Computed values

1. CoPt2Ni in P3m1: PET-OMat-S (machine-learned potential) volume 13.6 Å³ per atom
2. TiSi2O6 in C222, No. 21, -2% biaxial strain in the (001) plane: DFT-PBE unit-cell edge length a 5.075 Å, length of lattice vector b 9.303 Å, cell length c 5.999 Å, theoretical density 2.345 g/cc, average nearest-neighbor distance ⟨d_NN⟩ 1.645 Å, shortest Ti nearest-neighbour distance 1.809 Å